DFT results

DFT-PBEsol predicts that Cd substituting for In in WPt6In (P4/mmm) (1 in 4) has a density of states within about 0.4 eV of the Fermi level of 0.614 states/eV per atom.
hybrid DFT (HSE06) predicts that tin replacing arsenic (Sn_As) in MgHgSi2As4 (I-4) (substitution level 1/20) (remark: doubtful: it includes the strain energy of another functional's geometry) has a substitution energy of 1.9 eV.
BEEF-vdW gives CsKMg2SbAs (Imm2) a volume of 34 Å³/atom.
hybrid DFT (HSE06) predicts that lead replacing indium (Pb_In) (site 6 of 6) in In8P3As5 (Cm) (substitution level 1/16) (remark: doubtful: it includes the strain energy of another functional's geometry) has a substitution energy of 1.6 eV.
r2SCAN+rVV10 predicts that antimony replacing vanadium (Sb_V) (4-fold site) in Sc2VO5 (I-4) (substitution level 1/5) has a net spin moment of the cell of 5 μB and a largest spin moment on one atom of 1.006 μB.
SOGGA predicts that Ca2Rh4NiB4 (Fmmm) (remark: doubtful: the average over energy may be far from the value at the Fermi level itself, and can even change the other way) has a density of states within about 0.4 eV of the Fermi level of 0.197 states/eV per atom.
r2SCAN+D3(BJ) predicts that the (010) surface of Al5P3As2 (Cm) (7.8 Å film) has an ionization energy of 5.9 eV.
DFT-PBEsol gives a neutral bismuth vacancy (V_Bi) (site 1 of 2) in Ca8Bi5S (I-4) (28-atom supercell) (remark: doubtful: the average over energy may be far from the value at the Fermi level itself, and can even change the other way) a density of states within about 0.4 eV of the Fermi level of 0.121 states/eV per atom.
DFT-PBEsol predicts that the Ta8Au (0 0 1) surface (I4/mmm) (6.8-Å-thick slab) has a surface energy of 3.0 J/m2.
DFT-PBEsol gives the Sc4WRu5 (1 1 0) surface (P4/mmm) (4.4-Å-thick slab) a work function of 4.0 eV.
hybrid DFT (HSE06) gives KIO3 (R3) a calculated widest gap near the Fermi level of 4.172 eV and a calculated gap between filled and empty levels of 4.172 eV. Experiment gives KIO3 (P1) an optical gap of 4.02 eV (single crystal, 298 K, optical absorption edge).
MACE-MPA-0 (machine-learned potential) predicts that CaPt2Au4 (I4/mmm) has an energy of formation of -0.4 eV/atom.